{"formula": "K₂CdGeO₄ (100) surface", "sg": "I-4", "case": "11.8 Å thick layer", "xc": "DFT-LDA", "remark": "doubtful: it includes the strain energy of another functional's geometry", "surface energy [J/m²]": 0.58}
{"formula": "WTi₂SiC₄", "sg": "Pm", "case": "neutral Si interstitial, pure-element reservoirs, 32-atom supercell", "xc": "AM05", "remark": "doubtful: it includes the strain energy of another functional's geometry", "defect formation enthalpy ΔHf [eV]": 0.35}
{"formula": "FeCuAl (100) surface", "sg": "P4/nmm", "case": "4.4 Å thick layer", "xc": "r2SCAN meta-GGA", "surface energy [J/m²]": 2.07}
{"formula": "BaMnP₂Se₈ (10-10) surface", "sg": "P-3", "case": "15.8 Å thick layer", "xc": "HSE06 hybrid DFT", "calculated electronic band gap [eV]": 0.33}